Computed values

## MgAl2H8 (magnesium aluminium hydride), freestanding sheet
r²SCAN results
E_vac − E_CBM: 2.80 eV

## HgGeTe2, freestanding sheet, biaxial strain ε∥ = +2.4%
RPBE results
remark: doubtful
E_vac − E_CBM: 4.77 eV

## HgZnBr4, freestanding sheet, biaxial strain ε∥ = +3.6%
PBE+D4 results
E_vac − E_CBM: 4.96 eV

## WTeSe, freestanding sheet, biaxial strain ε∥ = +2.25%
LDA results
E_vac − E_CBM: 3.94 eV

## CrSiTe3 (chromium silicon tritelluride), freestanding sheet, biaxial strain ε∥ = +3%
HSE06 results
E_vac − E_CBM: 4.46 eV

## CdCl2, sheet, +2% biaxial strain in its plane
r²SCAN results
E_vac − E_CBM: 3.83 eV

## GaSBr, freestanding sheet, fixed CrSBr cell
PBE results
E_vac − E_CBM: 4.64 eV

## WSSe, sheet, +0.8% biaxial strain in its plane
LAK results
remark: doubtful
E_vac − E_CBM: 3.62 eV

## SnSSe, freestanding sheet
revPBE results
E_vac − E_CBM: 4.92 eV

## PbO, sheet, -0.5% biaxial strain in its plane
AM05 results
E_vac − E_CBM: 1.60 eV

## Mo2SSe3, freestanding sheet
rSCAN results
remark: doubtful
E_vac − E_CBM: 4.36 eV

## Sn2SiGeSe8, sheet, +4.8% biaxial strain in its plane
LDA results
E_vac − E_CBM: 5.99 eV

## CaCl2 (calcium dichloride), freestanding sheet
revPBE+D3(BJ) results
E_vac − E_CBM: 2.29 eV

## MnI2 (manganous iodide), freestanding sheet, uniaxial Δa/a0 = +1%, with a the shortest lattice vector
PBE results
E_vac − E_CBM: 4.06 eV

## MoWS2Te2, freestanding sheet, biaxial strain ε∥ = +1%
PBEsol results
remark: doubtful
E_vac − E_CBM: 4.94 eV

## GaSe (gallium monoselenide), freestanding sheet, uniaxial Δa/a0 = +1.5%, with a the shortest lattice vector
LDA results
E_vac − E_CBM: 3.98 eV

## SnSO4 (tin(II) sulfate), freestanding sheet, biaxial strain ε∥ = -1%
HSE06@PBE results
E_vac − E_CBM: 3.30 eV

## CdBi2Te4, sheet
WC results
E_vac − E_CBM: 4.51 eV

## BiSbS3, freestanding sheet
HSE06 results
E_vac − E_CBM: 5.03 eV

## CdMgCl4, sheet, +1.6% biaxial strain in its plane
HSE06 results
E_vac − E_CBM: 3.40 eV

## WS2 (tungsten(IV) sulfide), freestanding sheet, biaxial strain ε∥ = +1.5%
HSE06 results
remark: doubtful: the step to a band edge, which was taken from another method's bands, may not hold here
E_vac − E_CBM: 4.02 eV

## SiS2 (silicon(IV) sulfide), freestanding sheet
PBEsol results
E_vac − E_CBM: 3.95 eV

## Zr3Hf2S10, freestanding sheet, biaxial strain ε∥ = -1.2%
HSE06@PBE results
E_vac − E_CBM: 4.86 eV

## PtSnS2Se2, freestanding sheet, biaxial strain ε∥ = +2.4%
HSEsol results
remark: doubtful
E_vac − E_CBM: 4.92 eV